Computed values

1. Mn<sub>2</sub>Na<sub>2</sub>S<sub>6</sub>Sn (space group C2/m): HSE06 theoretical energy band gap 1.82 eV
2. Ta11Nb5 (space group Pm): r2SCAN compression modulus 195 GPa